{"formula": "α-quartz silica", "case": "complex formed by Al substituting for Si and C substituting for Si (AlSi–CSi), charge -1, atom: C with 4 O at 1.32 to 1.43 Å, part of the defect", "xc": "r²SCAN", "net Bader charge on C in the ground state [e]": 2.30}
{"formula": "Ru(0001), with a quarter layer of O in hcp hollows (2×2)", "case": "C atom (bonded to O and 2 C, and to Ru of the surface) of intact adsorbed hexafluoroacetylacetone (enol), coverage 0.99 per nm²", "xc": "r2SCAN on r2SCAN+rVV10 geometries", "C Bader charge (ground state) [e]": 0.48, "final-state Bader charge of C, including the core-hole charge [e]": -0.46, "extra electrons in the adsorbate's Bader volumes with the core hole relative to the ground state (overestimate of charge transfer)": 0.80}
{"formula": "Mo(110)-(2×1) with 0.5 ML of O in threefold hollow sites", "case": "C atom (bonded to 2 C and O) of intact adsorbed hexafluoroacetylacetone (enol), surface coverage 0.89 nm⁻²", "xc": "r2SCAN on r2SCAN+rVV10 geometries", "remark": "at best metastable, as a reacted form is lower", "C Bader charge (ground state) [e]": 0.45, "final-state Bader charge of C, including the core-hole charge [e]": -0.57, "extra electrons in the adsorbate's Bader volumes with the core hole relative to the ground state (overestimate of charge transfer)": 0.69}
{"formula": "hydroxyl-covered monoclinic HfO2(-111) with OH densities of 2.3 nm⁻² (terminal) and 2.3 nm⁻² (bridging)", "case": "C atom (in C3H9Si; bonded to 3 H and Si; one of 3 alike) of the adsorbed product of the step O-H* + SiMe3Cl → O-SiMe3* + HCl, surface coverage 0.76 nm⁻²", "xc": "r2SCAN on r2SCAN+rVV10 geometries", "remark": "the product may have lower forms", "C Bader charge (ground state) [e]": -0.73, "final-state Bader charge of C, including the core-hole charge [e]": -1.38, "extra electrons in the adsorbate's Bader volumes with the core hole relative to the ground state (overestimate of charge transfer)": 0.09, "range of initial-state C 1s core-level shifts among like atoms (max − min) [eV]": 0.24}
{"formula": "amorphous Al2O3 with 7.2 F per nm²", "case": "C atom (bonded to 3 H and N; one of 2 alike) of intact adsorbed HNMe2, coverage 0.90 per nm²", "xc": "r2SCAN on r2SCAN+rVV10 geometries", "remark": "one small patch, and a learned potential made the glass; the surface is metastable, as it has a lower form", "C Bader charge (ground state) [e]": 0.26, "final-state Bader charge of C, including the core-hole charge [e]": -0.81, "extra electrons in the adsorbate's Bader volumes with the core hole relative to the ground state (overestimate of charge transfer)": 0.08, "range of initial-state C 1s core-level shifts among like atoms (max − min) [eV]": 0.15}